| compound | symmetry | functional | remark | result |
|---|---|---|---|---|
| trigonal Ti₆PdSn | P3 | HSE06 | doubtful: it includes the strain energy of another functional's geometry | formation energy per atom -0.35 eV/atom |
| rhombohedral Ca₂AuO₂I | R3̄m | PBEsol | - | optical absorption threshold at 10 per micron 3.113 eV; R(589 nm) 18.04 %; RI at 589 nm 2.476; 589 nm extinction coefficient 0.000; RI at 193 nm 2.315; 193 nm extinction coefficient 1.431 |